Task: estimate the binary-encounter-Bethe (BEB) theory on Hartree-Fock orbitals with an ωB97M-V threshold result for gaseous ZnH(NHtBu) (name: (tert-butylamido)hydridozinc) (remark: not checked against measurements).
Answer: peak total electron-impact ionization cross section 16.1 Å² and electron energy at the peak of the ionization cross section 78 eV

Task: estimate the binary-encounter-Bethe (BEB) theory on Hartree-Fock orbitals with an ωB97M-V threshold result for gaseous GaMe(OH) (name: hydroxo(methyl)gallium) (remark: not checked against measurements).
Answer: peak total electron-impact ionization cross section 7.83 Å² and electron energy at the peak of the ionization cross section 79 eV

Task: estimate the binary-encounter-Bethe (BEB) theory on Hartree-Fock orbitals with an ωB97M-V threshold result for gaseous RuOBr (name: bromooxoruthenium) (remark: not checked against measurements; its ionization threshold is unsure; Hartree-Fock's electronic state may differ from DFT's; a ground state's spin is unsure).
Answer: peak total electron-impact ionization cross section 9.69 Å² and electron energy at the peak of the ionization cross section 75 eV

Task: estimate the binary-encounter-Bethe (BEB) theory on Hartree-Fock orbitals with an ωB97M-V threshold result for gaseous IrCl2 (name: iridium dichloride) (remark: not checked against measurements; Hartree-Fock's electronic state may differ from DFT's).
Answer: peak total electron-impact ionization cross section 10.7 Å² and electron energy at the peak of the ionization cross section 74 eV

Q: What does binary-encounter-Bethe (BEB) theory on Hartree-Fock orbitals with an ωB97M-V threshold give for gaseous RhMeF (name: fluoro(methyl)rhodium) (remark: not checked against measurements; Hartree-Fock's electronic state may differ from DFT's)?
A: The peak total electron-impact ionization cross section is 9.19 Å² and the electron energy at the peak of the ionization cross section is 88 eV.

Task: estimate the binary-encounter-Bethe (BEB) theory on Hartree-Fock orbitals with an ωB97M-V threshold result for gaseous RhCp(CO)(SMe2) (name: carbonyl(cyclopentadienyl)(dimethyl sulfide)rhodium) (remark: not checked against measurements; Hartree-Fock's electronic state may differ from DFT's).
Answer: peak total electron-impact ionization cross section 28.3 Å² and electron energy at the peak of the ionization cross section 76 eV

Task: estimate the binary-encounter-Bethe (BEB) theory on Hartree-Fock orbitals with an ωB97M-V threshold result for gaseous H2NCH2CH2NH2 (name: ethylenediamine).
Answer: peak total electron-impact ionization cross section 10.4 Å²

Q: What does binary-encounter-Bethe (BEB) theory on Hartree-Fock orbitals with an ωB97M-V threshold give for gaseous TaCl4(NEtMe) (name: tetrachloro(ethylmethylamido)tantalum) (remark: not checked against measurements; Hartree-Fock's electronic state may differ from DFT's)?
A: The peak total electron-impact ionization cross section is 25.2 Å² and the electron energy at the peak of the ionization cross section is 74 eV.